{"formula": "VO₂(B)", "case": "element: V", "xc": "PBEsol+U+V (U and V by linear response)", "PBEsol+U+V max. site moment [μ_B]": 0.86}
{"formula": "monoclinic CaLaFeTaO₆", "sg": "No. 7", "case": "element: Fe", "xc": "PBEsol+U+V (U and V by linear response)", "PBEsol+U+V max. site moment [μ_B]": 3.43}
{"formula": "Magnéli phase V₄O₇", "case": "element: V", "xc": "PBEsol+U+V (U and V by linear response)", "PBEsol+U+V max. site moment [μ_B]": 1.49}
{"formula": "monoclinic CuMg₂V₂O₈", "sg": "No. 14", "case": "element: Cu", "xc": "PBEsol+U+V (U and V by linear response)", "PBEsol+U+V max. site moment [μ_B]": 0.73}